## reaction AlH3(N(CH3)3)* → AlH3* + N(CH3)3* on Al-terminated θ-CuAl2(001) precovered with 2.2 dmap per nm², 1.83 nm² cell, dmap: 1-dimethylamino-2-propoxide
harmonic transition-state theory on rev-vdW-DF2 results
remark: this method missed its lab check on clean surfaces' barriers; the surface itself rearranges; no saddle, and the path may rise further; may be too fast, as any rise to the separated fragments isn't counted
log10 of the forward rate constant in s⁻¹ (200 °C): 12.2
log10 of the forward rate constant in s⁻¹ (300 °C): 12.5
log10 of the forward rate constant in s⁻¹ (400 °C): 12.8
log10 of the reaction probability per collision from the gas (300 °C, if the layer doesn't block it): 0.0

## BN (#216), sodium replacing boron, 1 × 10^20 defects per cm^3, each with charge +1 and 3 unpaired electrons, no phonon scattering by free carriers
HSE06 (partly with r²SCAN force constants) + T-matrix and Boltzmann transport results
remark: the same calculation in r2SCAN missed its lab check on dopants that give free carriers; the defect's scattering is probably a little low; leaves out scattering by the defect's spin or reorientation; from a small supercell, whose images affect the defect strongly
mean phonon-defect scattering rate (3 THz): 3.2 ns⁻¹
mean phonon-defect scattering rate (4 THz): 35 ns⁻¹
mean phonon-defect scattering rate (6 THz): 250 ns⁻¹
mean phonon-defect scattering rate (8 THz): 42 ns⁻¹
mean phonon-defect scattering rate (12 THz): 74 ns⁻¹
mean phonon-defect scattering rate (16 THz): 130 ns⁻¹